| Compound | System | Theory | Remark | net atoms-in-molecules (AIM) charge of the adsorbate [e] | Adsorption-induced work function change [eV] | top harmonic vibrational frequency of the adsorbed species [cm^-1] |
|---|---|---|---|---|---|---|
| CH3(ads) on PF3-precovered Ru(0001) with a PF3 areal density of 2.9 × 10^14 cm⁻² | 1.02 nm² cell | rev-vdW-DF2 | - | -0.25 | -0.22 | 2812 |
| MoOCl adsorbed on Si-terminated Mo3Si(110) precovered with 14.8 Si per nm² | 1.35 nm² cell | rev-vdW-DF2 | an adsorbed state may be short-lived; the layer has a lower arrangement that the search missed | -1.10 | 0.56 | 703 |